First-principles data

Y3InN (space group Pm-3m), +2.25% biaxial strain in the (001) plane
functional: DFT-r2SCAN
lowest optical-branch frequency at the BZ center (negative for an imaginary mode): 103.6 cm⁻¹
e-ph resistivity at 300 K (I ∥ ab): 27.89 μΩ-cm
phonon contribution to the c-axis resistivity at 300 K: 29.18 μΩ-cm
electron-phonon coupling strength λ: 0.226
average distance an electron travels between collisions at 300 K: 8.774 nm

Au2MgSiTe4 (space group I-4)
functional: DFT-PBEsol
lowest optical-branch frequency at the BZ center (negative for an imaginary mode): 16.82 cm⁻¹